1. TaNb₂VC₃ [R3m, rhombohedral]: DFT-PBEsol theoretical band-gap energy 0.0 eV